trigonal Ta₂WMoSe₈ in #156, -3% isotropic strain within the (0001) plane
functional: r2SCAN+rVV10
density of states N(E) averaged over approximately EF ± 0.4 eV: 0.361 states/eV per atom

monoclinic TiVCo₂Si₂ in #11
functional: GGA-PBE
density of states N(E) averaged over approximately EF ± 0.4 eV: 0.789 states/eV per atom

monoclinic HfNb₂N₃ in #10, at 15 GPa
functional: r²SCAN
density of states N(E) averaged over approximately EF ± 0.4 eV: 0.369 states/eV per atom

trigonal ZrTiTaN₃ in #164, P3̄m1-ordered, unlike-pair fraction 33%
functional: r²SCAN
density of states N(E) averaged over approximately EF ± 0.4 eV: 0.385 states/eV per atom